r2SCAN+rVV10 run on tungsten disulfide (WS2) [P-6m2] finished: mean Bader charge (W) = 1.45 e, mean Bader charge (S) = -0.73 e
r2SCAN+rVV10 run on PbRb2HBr5 [Cmc21] finished: mean Bader charge (Rb) = 0.84 e, mean Bader charge (Pb) = 1.20 e, mean Bader charge (H) = 0.22 e, mean Bader charge (Br) = -0.62 e
DFT-r2SCAN run on Ru4BaGe4 [I4/m] finished: mean Bader charge (Ba) = 1.32 e, mean Bader charge (Ru) = -0.40 e, mean Bader charge (Ge) = 0.07 e
DFT-r2SCAN run on Zn11Y3 [Immm] finished: mean Bader charge (Y) = 1.63 e, mean Bader charge (Zn) = -0.44 e
DFT-r2SCAN run on Ca8Ba [I4/mmm] finished: mean Bader charge (Ba) = 0.59 e
DFT-r2SCAN run on Au5Sb [C2/m] finished: mean Bader charge (Au) = -0.14 e, mean Bader charge (Sb) = 0.68 e
DFT-r2SCAN run on Ga2Ti6C [Fm-3m] finished: mean Bader charge (Ti) = 0.94 e, mean Bader charge (Ga) = -1.69 e, mean Bader charge (C) = -2.26 e
DFT-r2SCAN run on Ga2PtPd [P21] finished: mean Bader charge (Pd) = -0.47 e, mean Bader charge (Pt) = -0.91 e, mean Bader charge (Ga) = 0.69 e
DFT-r2SCAN run on BiGaNi2Ti2 [I-42d] finished: mean Bader charge (Ti) = 1.39 e, mean Bader charge (Ni) = -1.06 e, mean Bader charge (Ga) = -0.17 e, mean Bader charge (Bi) = -0.48 e
DFT-r2SCAN run on CrBa2O5 [C2/m] finished: mean Bader charge (Ba) = 1.58 e, mean Bader charge (Cr) = 2.17 e, mean Bader charge (O) = -1.07 e
DFT-r2SCAN run on Zn13Au [C2/m] finished: mean Bader charge (Au) = -1.03 e, mean Bader charge (Zn) = 0.08 e
DFT-r2SCAN run on La2Au3InGe4 [P-4m2] finished: mean Bader charge (La) = 1.61 e, mean Bader charge (Au) = -0.98 e, mean Bader charge (In) = 0.25 e, mean Bader charge (Ge) = -0.14 e
r2SCAN+U+rVV10 run on HgMn2SnCl8 [P2/m] finished: mean Bader charge (Hg) = 0.97 e, mean Bader charge (Mn) = 1.47 e, mean Bader charge (Sn) = 1.37 e, mean Bader charge (Cl) = -0.66 e
r2SCAN+U run on CrLaBa2O6 [C2/m] finished: mean Bader charge (Ba) = 1.58 e, mean Bader charge (La) = 2.05 e, mean Bader charge (Cr) = 2.24 e, mean Bader charge (O) = -1.24 e
r2SCAN+rVV10 run on OsTb4Br4 [C2/c] finished: mean Bader charge (Tb) = 1.50 e, mean Bader charge (Os) = -2.88 e, mean Bader charge (Br) = -0.78 e
DFT-r2SCAN run on Al2Th3C2 [I4/mmm] finished: mean Bader charge (Th) = 1.64 e, mean Bader charge (Al) = -0.14 e, mean Bader charge (C) = -2.33 e